First-principles data

| Crystal | System | Functional | Remark | net charge of the reacting Si atom from Bader analysis of the transition state [e] |
|---|---|---|---|---|
| amorphous SiO2 surface bearing 4.1 OH groups per nm² | reaction O-Si(OEt)3* + H2O → O-Si(OH)(OEt)2* + EtOH (co-reactant's ligand exchange; following O-H* + Si(OEt)4 → O-Si(OEt)3* + EtOH; the grafted Si is bonded to one O of the surface), 1.45 nm² surface cell | r2SCAN+rVV10 | one patch of a glass that a learned potential made | 3.33 |